Calculated properties

Compound	Symmetry	Method	Unit cell dimension a [Å]	c [Å]	ρ_calc [g/cm^3]	Average nearest-neighbor distance ⟨d_NN⟩ [Å]
AgIn	P-6m2, hexagonal	r²SCAN	3.200	4.638	8.991	2.965